Simulation summary

trigonal LaAuMgSb2 (P3m1, #156)
functional: DFT-HSE06
theoretical bandgap: 0.28 eV

monoclinic YSc3Al4Pb4 (Cm, #8)
functional: DFT-PBEsol
theoretical bandgap: 0.00 eV

cubic TaMnIrAl (F-43m, #216), uniaxial strain ε = -0.75% along [111]
functional: DFT-r2SCAN
remark: without LO-TO splitting
highest-frequency Γ mode without LO–TO splitting: 327 1/cm

tetragonal LuY4 (I4/m, #87)
functional: DFT-PBEsol
frequency of the lowest Γ-point optical mode (negative values denote imaginary frequencies): 83.84 1/cm
phonon resistivity ρph perpendicular to c at T = 300 K: 43.85 μΩ·cm
phonon contribution to the c-axis resistivity at 300 K: 35.69 μΩ·cm
dimensionless electron–phonon coupling λel-ph: 0.528
conduction-electron mean free path at 300 K: 2.961 nm